{"compound": "Ca2GaAl2", "space_group": "C2/m", "method": "DFT (PBEsol)", "density of states within about 0.4 eV of the Fermi level [states/eV per atom]": 0.479}
{"compound": "BaMn2PAs", "space_group": "I4mm", "system": "Ge(As) defect, 1 in 5", "method": "BEEF-vdW", "remark": "doubtful: the cells may be in different spin or electronic states, so their differences needn't come from the stated change", "density of states within about 0.4 eV of the Fermi level [states/eV per atom]": 0.718}
{"compound": "Ca2Ni3CuSi2", "space_group": "P3m1", "system": "N(i) (q = 0) defect, 32-atom cell", "method": "DFT (PBEsol)", "density of states within about 0.4 eV of the Fermi level [states/eV per atom]": 0.493}
{"compound": "Hf7C3", "space_group": "R-3m", "system": "neutral Hf vacancy (site 1 of 4), 30-atom cell", "method": "HSE06 hybrid DFT", "density of states within about 0.4 eV of the Fermi level [states/eV per atom]": 0.470}
{"compound": "Ti3AlB4", "space_group": "Pmmm", "system": "B(Al) (q = 0) defect, 32-atom cell", "method": "HSE06 hybrid DFT", "density of states within about 0.4 eV of the Fermi level [states/eV per atom]": 0.295}
{"compound": "Pt3Cu2", "space_group": "P4/m", "method": "TM", "density of states within about 0.4 eV of the Fermi level [states/eV per atom]": 0.917}
{"compound": "CaY3Zr2N6", "space_group": "C2/m", "system": "v(N) (q = 0) defect (next to 2 Ca, 3 Y and 1 Zr), 36-atom cell", "method": "r2SCAN meta-GGA", "density of states within about 0.4 eV of the Fermi level [states/eV per atom]": 0.196}
{"compound": "Pd9Al2Bi", "space_group": "P4/mmm", "system": "Pd(Al) (q = 0) defect, 48-atom cell", "method": "DFT (PBEsol)", "density of states within about 0.4 eV of the Fermi level [states/eV per atom]": 0.691}
{"compound": "Mn3Fe2Ge3", "space_group": "P63/mcm", "system": "Os(Fe) defect, 1 in 8", "method": "HSE06 hybrid DFT", "density of states within about 0.4 eV of the Fermi level [states/eV per atom]": 0.314, "spin polarisation near the Fermi level [%]": -6.86, "net spin moment of the cell [μB]": 64.58, "largest spin moment on one atom [μB]": 4.021}
{"compound": "HfNb3C4", "space_group": "Cmmm", "system": "Ta(Nb) defect (site 1 of 2), 1 in 12", "method": "r2SCAN meta-GGA", "density of states within about 0.4 eV of the Fermi level [states/eV per atom]": 0.317}
{"compound": "Ta5In", "space_group": "C2/m", "method": "BEEF-vdW", "density of states within about 0.4 eV of the Fermi level [states/eV per atom]": 0.865}
{"compound": "Hf2Ni9Al", "space_group": "P4/mmm", "system": "v(Ni) (q = 0) defect (site 4 of 4), 48-atom cell", "method": "r2SCAN-L", "density of states within about 0.4 eV of the Fermi level [states/eV per atom]": 0.699}